DFT results

Compound; Space group; Case; Functional; Remark; N(E) within ~0.2 eV of E_F [states/eV per atom]
Mg2AuSn(110) surface; P4/mmm; 13.8 Å thick layer; MS-B86bl; -; 0.346
Sr2MgAu; -; (110) slab, thickness: approx. 8 Å, indexing: ordered cell, substitution: Ag for outermost Au; DFT (LDA); doubtful; 0.881